TASK predicts that V_O with added N near the a-HfO2/a-InGaZn4O7 interface (1.0 Å from interface 1 on the amorphous HfO2 side) (remark: one site in one model; the glass itself may hold the carrier; a nearby site is lower; a lower state of another sort isn't counted; includes a wider rearrangement of the stack; the same calculation in HSE06 missed its lab check) has a transition level above valence band of amorphous InGaZn4O7 (+3/+2) of 0.62 eV.

TASK predicts that V_O with added N near the a-Al2O3/a-InGaZn4O7 interface (0.2 Å from interface 2 on the amorphous InGaZn4O7 side) (remark: one site in one model; a metastable level in HSE06; the glass itself may hold the carrier; the same calculation in HSE06 missed its lab check) has a transition level above valence band of amorphous InGaZn4O7 (+2/+1) of 1.57 eV, a transition level above valence band of amorphous InGaZn4O7 (+1/0) of 0.00 eV and a transition level above valence band of amorphous InGaZn4O7 (0/-1) of 0.74 eV.